DFT results

Ba2Cu2PSb (space group P-6m2), +1% biaxial strain in the (0001) plane
functional: PBE+D4
electronic density of states near the Fermi level (within about 0.2 eV): 0.191 states/eV per atom

orthorhombic Mn3Ni2AgP3 (space group Amm2, orthorhombic)
functional: RPBE
electronic density of states near the Fermi level (within about 0.2 eV): 0.638 states/eV per atom
DOS spin polarization near E_F: -26.59 %
largest local magnetic moment (spin contribution): 2.417 μB

orthorhombic ScBN2 (space group Cmm2, orthorhombic)
functional: rev-vdW-DF2
electronic density of states near the Fermi level (within about 0.2 eV): 0.239 states/eV per atom
average Fermi velocity: 3.224 10⁵ m/s

tetragonal Ba2TaTiO6 (space group P4/mmm, tetragonal)
functional: r2SCAN
electronic density of states near the Fermi level (within about 0.2 eV): 0.229 states/eV per atom

L12 Au3Ni (space group Pm-3m)
functional: PBEsol
remark: doubtful
electronic density of states near the Fermi level (within about 0.2 eV): 0.614 states/eV per atom

alpha-Ti (space group P63/mmc, hexagonal)
functional: WC
electronic density of states near the Fermi level (within about 0.2 eV): 1.098 states/eV per atom

rhombohedral AuAgSn (space group R3m, rhombohedral)
functional: r2SCAN
electronic density of states near the Fermi level (within about 0.2 eV): 0.351 states/eV per atom

hexagonal ZrMoN2 (space group P-6m2, hexagonal), biaxial ε_∥ = +1%, (0001) plane
functional: PBEsol
electronic density of states near the Fermi level (within about 0.2 eV): 0.442 states/eV per atom
average Fermi velocity: 4.646 10⁵ m/s
E(ε) − E(0): 4.147 meV/atom
average in-plane stress (σ_xx + σ_yy)/2 (tensile > 0): 5.120 GPa

L10 FeNi
functional: PBE
electronic density of states near the Fermi level (within about 0.2 eV): 0.624 states/eV per atom
average Fermi velocity: 4.648 10⁵ m/s
DOS spin polarization near E_F: -29.25 %
largest local magnetic moment (spin contribution): 2.565 μB
lab value: Fe0.5Ni0.5 (alloy, Fm-3m): ordered moment 2.54 μB (single crystal, for Fe, 300 K, disordered, neutron scattering)

MoReP2 (space group P-3m1), on the lattice of MoHfP2
functional: PBE
electronic density of states near the Fermi level (within about 0.2 eV): 0.684 states/eV per atom

NbCrN (space group P4/nmm)
functional: PBE
electronic density of states near the Fermi level (within about 0.2 eV): 0.395 states/eV per atom

trigonal Ag2AuSn (space group P3m1, trigonal), using the Ag2CuSn cell parameters
functional: WC
remark: doubtful
electronic density of states near the Fermi level (within about 0.2 eV): 0.287 states/eV per atom

MnP-type IrSi (space group Pnma, orthorhombic), +6.75% shear deformation between [100] and [010]
functional: AM05+SOC
electronic density of states near the Fermi level (within about 0.2 eV): 0.394 states/eV per atom

cubic BaFeO3
functional: PBE
electronic density of states near the Fermi level (within about 0.2 eV): 0.228 states/eV per atom
DOS spin polarization near E_F: -21.03 %
largest local magnetic moment (spin contribution): 2.818 μB

trigonal Y2AuAlSe5 (space group P3m1, trigonal)
functional: LDA
electronic density of states near the Fermi level (within about 0.2 eV): 0.144 states/eV per atom

Heusler FeNi2Si (space group Fm-3m)
functional: AM05
electronic density of states near the Fermi level (within about 0.2 eV): 0.909 states/eV per atom
average Fermi velocity: 3.194 10⁵ m/s
DOS spin polarization near E_F: -51.16 %
largest local magnetic moment (spin contribution): 2.612 μB

TiTaC2 (space group P4/mmm)
functional: LDA+SOC
electronic density of states near the Fermi level (within about 0.2 eV): 0.310 states/eV per atom
average Fermi velocity: 6.565 10⁵ m/s

Au (space group Fm-3m)
functional: PBE
electronic density of states near the Fermi level (within about 0.2 eV): 0.293 states/eV per atom
average Fermi velocity: 13.28 10⁵ m/s
G_VRH: 19.41 GPa
E_Hill: 55.63 GPa
elastic tensor component C11: 153.5 GPa
elastic tensor component C12: 130.9 GPa
lab value: shear modulus 27 GPa (fcc), Young's modulus 78 GPa (293 K), C11 190 GPa, C12 163.8 GPa (fcc, single crystal, 298 K, adiabatic)

monoclinic Nb2S5 (space group P2/m, monoclinic), under 7.5 GPa
functional: r2SCAN
electronic density of states near the Fermi level (within about 0.2 eV): 0.394 states/eV per atom

tetragonal Ba2BiNbO6 (space group P4/mmm, tetragonal)
functional: LAK
electronic density of states near the Fermi level (within about 0.2 eV): 0.106 states/eV per atom

orthorhombic V3GeN (space group Cmcm, orthorhombic)
functional: r2SCAN
electronic density of states near the Fermi level (within about 0.2 eV): 0.700 states/eV per atom

rutile TaO2 (space group P42/mnm, tetragonal)
functional: PBEsol
electronic density of states near the Fermi level (within about 0.2 eV): 0.395 states/eV per atom

trigonal TaSnSe4 (space group P-3m1, trigonal)
functional: PBEsol
electronic density of states near the Fermi level (within about 0.2 eV): 0.341 states/eV per atom

VCrP8 (space group C2)
functional: PBE
electronic density of states near the Fermi level (within about 0.2 eV): 0.307 states/eV per atom